Simulation summary

AlAs, interstitial P, charge -1 by HSE06 (remark: from a small supercell, whose images affect the defect strongly) => P–As distance to the 2nd nearest As atom 3.09 angstrom, radial P–As force constant k_r (2nd closest neighbouring As atom) 1.5 eV/Å²